Simulation summary

## tetragonal MnFe5Ni4 in P4mm, (110) slab, thickness t = 6.9 Å
PBEsol results
DOS near E_F (about ±0.2 eV): 1.111 states/eV per atom
spin polarization P close to the Fermi level: -44.21 %
largest local magnetic moment (spin contribution): 3.866 μB

## monoclinic Ag8In3 in C2/m, (100) slab, thickness t = 13.5 Å
r2SCAN results
DOS near E_F (about ±0.2 eV): 0.321 states/eV per atom

## hexagonal V4GeSiN2 in P-6m2, (11-20) slab, thickness t = 7.3 Å
HSE12s results
DOS near E_F (about ±0.2 eV): 0.525 states/eV per atom

## ScPdGa, (001)-cut slab, approximately 8 Å thick
optPBE-vdW results
DOS near E_F (about ±0.2 eV): 0.792 states/eV per atom

## orthorhombic Hf2ZrRhAu2Al3 in Amm2
LDA results
DOS near E_F (about ±0.2 eV): 0.529 states/eV per atom

## tetragonal MgY2S3 in I4/mmm
r2SCAN+SOC results
DOS near E_F (about ±0.2 eV): 0.257 states/eV per atom

## Ti5In, (010) film, about 12 Å thick, with Sc for the outermost Ti
PBEsol results
DOS near E_F (about ±0.2 eV): 1.688 states/eV per atom
spin polarization P close to the Fermi level: 2.22 %
largest local magnetic moment (spin contribution): 0.065 μB

## monoclinic MgCu5 in C2/m
SG4 results
DOS near E_F (about ±0.2 eV): 0.318 states/eV per atom

## rocksalt GaTe in Fm-3m, (001) slab, thickness t = 14.5 Å
HSE06 results
DOS near E_F (about ±0.2 eV): 0.330 states/eV per atom

## monoclinic Sc5SnTe5 in C2/m, (010) slab, thickness t = 8.7 Å
r2SCAN results
DOS near E_F (about ±0.2 eV): 0.391 states/eV per atom

## orthorhombic NbVMo3 in Cmcm
r2SCAN+D3(BJ)-ATM results
DOS near E_F (about ±0.2 eV): 0.530 states/eV per atom

## tetragonal TiNb2CN2 in I4/mmm, (110) slab, thickness t = 6.5 Å
HSE06 results
DOS near E_F (about ±0.2 eV): 0.276 states/eV per atom